Within PET-OMat-S (machine-learned potential), SrPtSn2Si (I4mm) (on the lattice of BaPtSn2Si) (remark: without LO-TO splitting) is found to have a highest Γ-point phonon frequency of 327 cm^-1.
Within r2SCAN, Mg2Sc6O (Fm-3m) (remark: without LO-TO splitting) is found to have a highest Γ-point phonon frequency of 358 cm^-1.
Within LDA+U, HfSn2O6 (P-31m) (remark: without LO-TO splitting) is found to have a highest Γ-point phonon frequency of 724 cm^-1.
Within PET-OMAD-S (machine-learned potential), BaSnZnSb2 (Cmc2_1) (pressure: 2 GPa) (remark: without LO-TO splitting) is found to have a highest Γ-point phonon frequency of 158 cm^-1.
TaMo7 (Cmmm) was studied in EAM (force field) (remark: without LO-TO splitting), where its highest Γ-point phonon frequency equals 277 cm^-1.
NaIn3P2Te2 (P-4m2) (-3% biaxial strain in the (001) plane) was studied in LDA (remark: without LO-TO splitting), where its highest Γ-point phonon frequency equals 331 cm^-1.
Within HSE06, In2AlGaAs2Sb2 (Pm) (remark: without LO-TO splitting) is found to have a highest Γ-point phonon frequency of 335 cm^-1.
Within PBEsol, MnAl (Pm-3m) (ε_biax = +0.8% in the (110) plane) (remark: without LO-TO splitting) is found to have a highest Γ-point phonon frequency of 351 cm^-1.
MgZn3Se4 (P-4m2) (on the lattice of MgZn3S4) was studied in r2SCAN (remark: without LO-TO splitting), where its highest Γ-point phonon frequency equals 399 cm^-1.
Within PBEsol, Na3InP2 (Ibam) (ε_biax = -1% in the (001) plane) (remark: without LO-TO splitting) is found to have a highest Γ-point phonon frequency of 289 cm^-1.
Sr2AgCuSe4 (C2/m) was studied in PBEsol (remark: without LO-TO splitting), where its highest Γ-point phonon frequency equals 237 cm^-1.
Within LDA, L12 TiAl3 (Pm-3m) (+1% uniaxial strain along [110]) (remark: without LO-TO splitting) is found to have a highest Γ-point phonon frequency of 356 cm^-1.
PtRhB2 (I-4m2) was studied in PBEsol (remark: without LO-TO splitting), where its highest Γ-point phonon frequency equals 791 cm^-1.
CuAl (Pm-3m) was studied in LDA (remark: without LO-TO splitting), where its highest Γ-point phonon frequency equals 258 cm^-1.
MoAl2 (Cmmm) (using the TaAl2 cell parameters) was studied in PBEsol (remark: without LO-TO splitting), where its highest Γ-point phonon frequency equals 359 cm^-1.
Within GFN1-xTB (tight binding), Ga5As4Bi (Imm2) (remark: without LO-TO splitting) is found to have a highest Γ-point phonon frequency of 215 cm^-1.